First-principles data

DFT (r2SCAN) predicts that CeNi4Zn (P-6m2) (remark: the magnetic order is undecided) has a net moment of 0.03 μB/atom.
DFT (r2SCAN) gives Ti5Nb5Ge6 (100) (Amm2) an adsorption energy of F by r2SCAN of -2.538 eV.
DFT (r2SCAN) gives TiMo8 (I4/mmm) an energy of formation of -0.08 eV/atom.
DFT (r2SCAN) predicts that Ba3Ta6Si4O26 (P-62m) has a shear modulus of 83 GPa and a Young's modulus of 199 GPa.
DFT (r2SCAN) predicts that YMn2Si2 (103) (I4/mmm) has a work function of 3.78 eV.
r2SCANh predicts that Hg3Cd8CrTe12 (P1) has a net moment of 0.17 μB/atom.
DFT (r2SCAN) predicts that CeZr3O8 (I-42m) has a shear modulus of 50 GPa and a Young's modulus of 137 GPa.
RPBE predicts that Ti4SiBi2 (110) (I4/mcm) has an adsorption energy of H by RPBE of -0.94 eV.
DFT (r2SCAN) gives NdAsO4 (011) (P2_1/c) (remark: 4f levels left out) an ionization energy of 7.46 eV.
DFT (r2SCAN) gives ZrCuGe (101) (Pnma) a surface energy of 1.79 J/m2.
DFT (r2SCAN) predicts that Pt2NiGe (111) (Fmmm) (treated as non-magnetic) has a surface energy of 1.47 J/m2.
r2SCAN+rVV10 predicts that FeTaTe2 (P2_1/c) has a density of 8.69 g/cm³, an energy above competing phases of 47 meV/atom, a cohesive energy of 4.84 eV/atom and a states at Fermi level of 0.25 per eV per atom.